DFT results

We ran r2SCANh on Ba3BiSbO8 (R3m) (no spin) and found that its formation energy per atom is -2.11 eV atom⁻¹.
When Ga8YGd7O24 (Cm) is calculated with r2SCAN meta-GGA, the formation energy per atom is -2.95 eV atom⁻¹.